Calculated properties

the relaxation of a second structure type (r²SCAN) gives NaYSn (space group P4/nmm) a calculated Kohn–Sham gap change on transformation to the half-Heusler phase of 0.89 eV and a volume difference of the half-Heusler phase relative to the original structure of 13.4 %.
the relaxation of a second structure type (r²SCAN) predicts that NaCaBi (space group P4/nmm) has a calculated Kohn–Sham gap change on transformation to the half-Heusler phase of 0.79 eV and a volume difference of the half-Heusler phase relative to the original structure of 13.4 %.